First-principles data

Within r2SCAN+rVV10, monoclinic K2MnI4 (No. 11) is found to have an E_form of -1.3 eV/atom. tetragonal SrPd2Cd2 (No. 139) was studied in r2SCAN, where its atomic volume equals 23 Å³ per atom.